With RPBE//r2SCAN+rVV10, we obtain for the etch step (*Si)(*SiH)2SiH + HF(g) + H2O(g) → (*Si)(*SiH)2SiF + H2(g) + H2O(g) (HF replacing H, with H2O as the proton's relay) on hydrogen-terminated silicon (110) with one Si-H bond per top-layer atom (periodic slab with a lateral area of 1.25 nm²) (remark: r2SCAN+rVV10 missed its lab check on barriers) a barrier height ΔE‡ above the adsorbed pre-reaction complex of 1.48 eV, a transition-state energy relative to the separated reactants of 1.22 eV and an Ea,rev (from adsorbed products) of 2.08 eV.